First-principles data

monoclinic Mg5Cd2O7 (#12), -3% biaxial strain in the (001) plane, other dimensions held by hybrid DFT (HSE06) → theoretical smallest direct gap 4.444 eV
hexagonal IrCu (#187), +0.75% biaxial strain in the (0001) plane by DFT (r2SCAN) → volume 13.4 Å³ per atom